## orthorhombic Co$_{7}$Cu$_{2}$Ag (Amm2, orthorhombic)
r²SCAN results
mean distance from Cu to its 10 nearest neighbours: 2.531 Å